- isolated neutral Fe–Rb atom pair, lowest-energy electronic state found: scalar-relativistic r2SCAN highest occupied molecular orbital energy at a separation of 2 Å -3.41 eV, highest occupied molecular orbital energy at a separation of 2.2 Å -3.29 eV, highest occupied molecular orbital energy at a separation of 2.4 Å -2.84 eV, highest occupied molecular orbital energy at a separation of 2.6 Å -2.47 eV
- isolated neutral Cs–Hf atom pair, lowest-energy electronic state found: scalar-relativistic r2SCAN highest occupied molecular orbital energy at a separation of 1.5 Å -3.33 eV, highest occupied molecular orbital energy at a separation of 1.6 Å -3.20 eV, highest occupied molecular orbital energy at a separation of 1.8 Å -3.22 eV, highest occupied molecular orbital energy at a separation of 2 Å -2.87 eV, highest occupied molecular orbital energy at a separation of 2.2 Å -2.72 eV, highest occupied molecular orbital energy at a separation of 2.4 Å -2.65 eV
- isolated neutral Ne–W atom pair, lowest-energy electronic state found: scalar-relativistic r2SCAN highest occupied molecular orbital energy at a separation of 0.25 Å -5.00 eV, highest occupied molecular orbital energy at a separation of 0.3 Å -4.22 eV, highest occupied molecular orbital energy at a separation of 0.35 Å -3.98 eV, highest occupied molecular orbital energy at a separation of 0.4 Å -3.98 eV, highest occupied molecular orbital energy at a separation of 0.45 Å -3.97 eV, highest occupied molecular orbital energy at a separation of 0.5 Å -3.91 eV
- an isolated pair of neutral N and Cr atoms, lowest electronic state found: scalar-relativistic r2SCAN highest occupied molecular orbital energy at a separation of 0.8 Å -3.12 eV, highest occupied molecular orbital energy at a separation of 0.9 Å -3.35 eV, highest occupied molecular orbital energy at a separation of 1 Å -3.65 eV, highest occupied molecular orbital energy at a separation of 1.1 Å -4.00 eV, highest occupied molecular orbital energy at a separation of 1.2 Å -4.33 eV, highest occupied molecular orbital energy at a separation of 1.3 Å -4.63 eV
- isolated neutral C–Ti atom pair, lowest-energy electronic state found: scalar-relativistic r2SCAN highest occupied molecular orbital energy at a separation of 0.35 Å -4.42 eV, highest occupied molecular orbital energy at a separation of 0.4 Å -3.03 eV, highest occupied molecular orbital energy at a separation of 0.45 Å -1.93 eV, highest occupied molecular orbital energy at a separation of 0.5 Å -1.28 eV, highest occupied molecular orbital energy at a separation of 0.6 Å -2.63 eV, highest occupied molecular orbital energy at a separation of 0.7 Å -2.76 eV
- isolated neutral Cl–Sc atom pair, lowest-energy electronic state found: scalar-relativistic r2SCAN highest occupied molecular orbital energy at a separation of 0.15 Å -7.17 eV, highest occupied molecular orbital energy at a separation of 0.2 Å -5.56 eV, highest occupied molecular orbital energy at a separation of 0.25 Å -4.54 eV, highest occupied molecular orbital energy at a separation of 0.3 Å -3.64 eV, highest occupied molecular orbital energy at a separation of 0.35 Å -2.13 eV, highest occupied molecular orbital energy at a separation of 0.4 Å -2.49 eV
- isolated neutral Fe–Ga atom pair, lowest-energy electronic state found: scalar-relativistic r2SCAN highest occupied molecular orbital energy at a separation of 2 Å -4.19 eV, highest occupied molecular orbital energy at a separation of 2.2 Å -4.34 eV
- isolated neutral F–Ir atom pair, lowest-energy electronic state found: scalar-relativistic r2SCAN highest occupied molecular orbital energy at a separation of 1.1 Å -4.16 eV, highest occupied molecular orbital energy at a separation of 1.2 Å -4.81 eV, highest occupied molecular orbital energy at a separation of 1.3 Å -5.54 eV, highest occupied molecular orbital energy at a separation of 1.4 Å -5.79 eV, highest occupied molecular orbital energy at a separation of 1.5 Å -5.71 eV, highest occupied molecular orbital energy at a separation of 1.6 Å -5.66 eV
- isolated neutral In–Hf atom pair, lowest-energy electronic state found: scalar-relativistic r2SCAN highest occupied molecular orbital energy at a separation of 2.6 Å -3.85 eV
- isolated neutral Mg–Re atom pair, lowest-energy electronic state found: scalar-relativistic r2SCAN highest occupied molecular orbital energy at a separation of 2 Å -3.53 eV, highest occupied molecular orbital energy at a separation of 2.2 Å -4.08 eV, highest occupied molecular orbital energy at a separation of 2.4 Å -3.72 eV, highest occupied molecular orbital energy at a separation of 2.6 Å -3.43 eV
- an isolated pair of neutral Ga and Cd atoms, lowest electronic state found: scalar-relativistic r2SCAN highest occupied molecular orbital energy at a separation of 0.7 Å -5.28 eV, highest occupied molecular orbital energy at a separation of 0.8 Å -5.90 eV, highest occupied molecular orbital energy at a separation of 0.9 Å -5.67 eV, highest occupied molecular orbital energy at a separation of 1 Å -5.22 eV, highest occupied molecular orbital energy at a separation of 1.1 Å -5.52 eV, highest occupied molecular orbital energy at a separation of 1.2 Å -5.26 eV
- isolated neutral Ti–Ge atom pair, lowest-energy electronic state found: scalar-relativistic r2SCAN highest occupied molecular orbital energy at a separation of 2 Å -4.04 eV, highest occupied molecular orbital energy at a separation of 2.2 Å -4.11 eV
- an isolated pair of neutral C and Mo atoms, lowest electronic state found: scalar-relativistic r2SCAN highest occupied molecular orbital energy at a separation of 1.5 Å -4.08 eV
- neutral Ti atom interacting with a second neutral Ti atom in vacuum, lowest-energy electronic state found: scalar-relativistic r2SCAN highest occupied molecular orbital energy at a separation of 0.2 Å -8.15 eV, highest occupied molecular orbital energy at a separation of 0.25 Å -7.13 eV, highest occupied molecular orbital energy at a separation of 0.3 Å -5.73 eV, highest occupied molecular orbital energy at a separation of 0.35 Å -4.18 eV, highest occupied molecular orbital energy at a separation of 0.4 Å -3.96 eV, highest occupied molecular orbital energy at a separation of 0.45 Å -3.92 eV
- an isolated pair of neutral N and Ge atoms, lowest electronic state found: scalar-relativistic r2SCAN highest occupied molecular orbital energy at a separation of 0.9 Å -3.48 eV, highest occupied molecular orbital energy at a separation of 1 Å -4.97 eV, highest occupied molecular orbital energy at a separation of 1.1 Å -6.08 eV, highest occupied molecular orbital energy at a separation of 1.2 Å -6.80 eV, highest occupied molecular orbital energy at a separation of 1.3 Å -7.28 eV, highest occupied molecular orbital energy at a separation of 1.4 Å -7.60 eV
- an isolated pair of neutral Al and Ag atoms, lowest electronic state found: scalar-relativistic r2SCAN highest occupied molecular orbital energy at a separation of 0.5 Å -6.18 eV, highest occupied molecular orbital energy at a separation of 0.6 Å -6.55 eV, highest occupied molecular orbital energy at a separation of 0.7 Å -5.65 eV, highest occupied molecular orbital energy at a separation of 0.8 Å -4.84 eV, highest occupied molecular orbital energy at a separation of 0.9 Å -5.11 eV, highest occupied molecular orbital energy at a separation of 1 Å -4.60 eV